Calculated properties

[HSE06 hybrid DFT] Sr2CaBN3 (P4/mmm): computed lowest direct bandgap = 1.75 eV, density = 3.84 g/cm³, ΔE vs. competing phases = 16 meV/atom
[HSE06+D3] Sc2CBr2 (No. 166): computed lowest direct bandgap = 1.98 eV, computed band gap in the presence of spin-orbit coupling = 1.35 eV, density = 4.57 g/cm³, ΔE vs. competing phases = -69 meV/atom